(CH3)2NNH2* → N(CH3)2* + NH2* on the Mo(110) surface with 2.3 (EtCp) nm⁻² preadsorbed, surface cell area 1.75 nm²; rev-vdW-DF2 (remark: this method missed its lab check on clean surfaces' barriers; the clean surface's cell may differ in width); difference in gas-referenced transition-state energy between the covered and clean surfaces (covered − clean): 0.96 eV
the reaction SiH3Cl* → SiH3* + Cl* on Si-terminated MnP-type RhSi(011) (axes b < a < c) precovered with 12.6 Si per nm², 1.58 nm² cell; rev-vdW-DF2 (remark: this method missed its lab check on clean surfaces' barriers; the search may have missed a lower arrangement of the layer; it binds differently on the clean surface; the clean surface's value is doubtful); difference in gas-referenced transition-state energy between the covered and clean surfaces (covered − clean): 0.72 eV
elementary step NH3* → NH2* + H* on EtCp-covered Rh(111) (1.9 EtCp nm⁻²), surface cell area 1.57 nm²; rev-vdW-DF2 (remark: this method missed its lab check on clean surfaces' barriers; the clean surface's cell may differ in width); difference in gas-referenced transition-state energy between the covered and clean surfaces (covered − clean): 0.19 eV
dissociation of adsorbed CH3CH2OH into adsorbed CH2CH2OH and H on the Ru(0001) surface precovered with 1.9 MeCp ligands per nm², surface cell area 1.59 nm²; optB88-vdW//rev-vdW-DF2 (remark: the same calculation in rev-vdW-DF2 missed its lab check on clean surfaces' barriers; the clean surface's cell may differ in width); difference in gas-referenced transition-state energy between the covered and clean surfaces (covered − clean): 0.38 eV
elementary step Al(CH3)3* → Al(CH3)2* + CH3* on RhAl(110) (Al/Rh termination) precovered with 7.9 CH3 per nm², surface cell area 1.01 nm²; optB88-vdW//rev-vdW-DF2 (remark: the same calculation in rev-vdW-DF2 missed its lab check on clean surfaces' barriers; the barrier may be too high, as the path starts above the reactants' lowest state; it binds differently on the clean surface; the clean surface's value is doubtful); difference in gas-referenced transition-state energy between the covered and clean surfaces (covered − clean): 2.57 eV
the reaction Ir(cod)(Cp)* → Ir(Cp)* + cod* on Ir(111) precovered with 1.2 (Cp) per nm², 1.61 nm² cell, cod: 1,5-cyclooctadiene; optB88-vdW//rev-vdW-DF2 (remark: the same calculation in rev-vdW-DF2 missed its lab check on clean surfaces' barriers; a stray imaginary mode, so a lower structure may lie near; DFT didn't follow the whole path; it binds differently on the clean surface; the clean surface's value is doubtful); difference in gas-referenced transition-state energy between the covered and clean surfaces (covered − clean): 0.50 eV
reaction Al(N(CH3)2)3* → Al(N(CH3)2)2* + N(CH3)2* on Al-terminated RuAl(100) precovered with 3.1 N(CH3)2 per nm², surface cell area 1.61 nm²; RPBE//rev-vdW-DF2 (remark: the layer rearranges into a higher form than its reference, and a lower one may exist; the search may have missed a lower arrangement of the layer); difference in gas-referenced transition-state energy between the covered and clean surfaces (covered − clean): 2.10 eV
the reaction SiH3N(CH3)2* → N(CH3)2* + SiH3* on Si-terminated C54-TiSi2(111) precovered with 8.8 Si per nm², 1.36 nm² cell; rev-vdW-DF2 (remark: this method missed its lab check on clean surfaces' barriers; it binds differently on the clean surface; the clean surface's value is doubtful); difference in gas-referenced transition-state energy between the covered and clean surfaces (covered − clean): 0.39 eV
reaction Ni(iPr-amd)2* → Ni(CH3CH(CH3)NC(CH3)NC(CH3)CH3)(iPr-amd)* + H* on Al/Ni-terminated NiAl(110) precovered with 8.5 H per nm², 1.64 nm² cell, iPr-amd: N,N'-diisopropylacetamidinate; r2SCAN+rVV10//rev-vdW-DF2 (remark: the same calculation in rev-vdW-DF2 missed its lab check on clean surfaces' barriers; the barrier may be far too high, as the path may not begin at the reactant's lowest pose; the surface itself rearranges; the clean surface was searched harder than the layer); difference in gas-referenced transition-state energy between the covered and clean surfaces (covered − clean): 0.54 eV
dissociation of adsorbed Si2Cl6 into 2 adsorbed SiCl3 on the Si-terminated TaSi2(10-12) surface precovered with 17.7 Ta per nm², surface cell area 1.53 nm²; RPBE//rev-vdW-DF2 (remark: the layer has a lower arrangement that the search missed; only an estimate, as no saddle converged; a reactant or product has no intact minimum; it binds differently on the clean surface); difference in gas-referenced transition-state energy between the covered and clean surfaces (covered − clean): -2.00 eV
reaction Ni(EtCp)2* → Ni(cyclo[C(CHCH3)CHCHCHCH])(EtCp)* + H* on Ni/Si-terminated NiSi(111) precovered with 2.6 Si per nm², surface cell area 1.54 nm²; optB88-vdW//rev-vdW-DF2 (remark: the same calculation in rev-vdW-DF2 missed its lab check on clean surfaces' barriers; the clean surface was searched harder than the layer); difference in gas-referenced transition-state energy between the covered and clean surfaces (covered − clean): 0.40 eV
I transfer to the surface (SiI3OCH3* → SiI2OCH3* + I*) on the Si-terminated NbSi2(10-12) slab with a preadsorbed O layer of 11.7 atoms nm⁻², surface cell area 1.53 nm²; RPBE//rev-vdW-DF2 (remark: the layer has a lower arrangement that the search missed; the surface itself rearranges; the layer rearranges into a higher form than its reference, and a lower one may exist; may include a further rebuilding of the surface; it binds differently on the clean surface); difference in gas-referenced transition-state energy between the covered and clean surfaces (covered − clean): 0.68 eV
reaction AlCl3* → AlCl2* + Cl* on Al-terminated γ-TiAl(110) precovered with 6.6 I per nm², surface cell area 1.37 nm²; r2SCAN+rVV10//rev-vdW-DF2 (remark: the same calculation in rev-vdW-DF2 missed its lab check on clean surfaces' barriers; the barrier may be far too high, as the path may not begin at the reactant's lowest pose; the surface itself rearranges; may include a further rebuilding of the surface; the slab's lower magnetic state isn't used; it binds differently on the clean surface); difference in gas-referenced transition-state energy between the covered and clean surfaces (covered − clean): 1.91 eV
the reaction Sc(acac)3* → Sc(CH3C(O)CHC(CH2)O)(acac)2* + H* on Al/Sc-terminated Al3Sc(111) precovered with 6.9 H per nm², 2.03 nm² cell, acac: acetylacetonate; RPBE//rev-vdW-DF2 (remark: the search may have missed a lower arrangement of the layer); difference in gas-referenced transition-state energy between the covered and clean surfaces (covered − clean): 1.13 eV
reaction SiH3CH3* → CH3* + SiH3* on Si-terminated tetragonal WSi2(112) precovered with 12.9 O per nm², surface cell area 1.24 nm²; rev-vdW-DF2 (remark: this method missed its lab check on clean surfaces' barriers; the surface itself rearranges; the layer rearranges into a higher form than its reference, and a lower one may exist; may include a further rebuilding of the surface; it binds differently on the clean surface); difference in gas-referenced transition-state energy between the covered and clean surfaces (covered − clean): 2.03 eV